First-principles data

1. LaPd2Pt3 in P6/mmm, interstitial Cu: r²SCAN change of the cell's net moment with one Cu atom added 0.00 μB